Simulation summary

## monoclinic Ta5MoC6 [No. 12], at 20 GPa
DFT-PBEsol results
lattice parameter a: 15.98 Å
unit cell dimension b: 3.078 Å
lattice parameter c: 5.325 Å
crystal density: 14.42 g/cm3
mean NN distance: 2.169 Å
smallest first-neighbour distance of molybdenum: 2.169 Å

## cubic Ge7C [No. 215]
DFT-PBEsol results
lattice parameter a: 5.413 Å
crystal density: 5.448 g/cm3
mean NN distance: 2.229 Å
smallest first-neighbour distance of carbon: 2.105 Å
d_max from C to its first coordination shell: 2.105 Å

## rhombohedral ordered Hg0.5Zn0.5Te [No. 160], +2% biaxial strain in the (0001) plane
DFT-PBEsol results
lattice parameter a: 4.536 Å
lattice parameter c: 21.54 Å
crystal density: 6.766 g/cm3
mean NN distance: 2.696 Å
smallest first-neighbour distance of mercury: 2.805 Å
d_max from Hg to its first coordination shell: 2.809 Å

## Ga2AlN3 [P3m1], +1.6% uniaxial strain along [0001]
DFT-PBEsol results
lattice parameter a: 3.144 Å
lattice parameter c: 7.842 Å
crystal density: 5.157 g/cm3
mean NN distance: 1.926 Å
smallest first-neighbour distance of gallium: 1.941 Å
d_max from Ga to its first coordination shell: 1.977 Å